DFT results

Ba2CoAuN (#123), -1% biaxial strain in the (001) plane
functional: MGGAC
density of states within about 0.2 eV of the Fermi energy: 0.439 states/eV per atom

HgSnSTe (#119), on the lattice of PbSnSTe
functional: DFT (r2SCAN)
density of states within about 0.2 eV of the Fermi energy: 0.310 states/eV per atom

CaFe2Si2 (#139), -3% uniaxial strain along [001]
functional: DFT (r2SCAN)
density of states within about 0.2 eV of the Fermi energy: 0.457 states/eV per atom
near-E_F spin polarization: 28.80 %
maximum atom-resolved spin moment: 2.258 Bohr magnetons

Ti5Ta (#38)
functional: vdW-DF-C09
density of states within about 0.2 eV of the Fermi energy: 1.399 states/eV per atom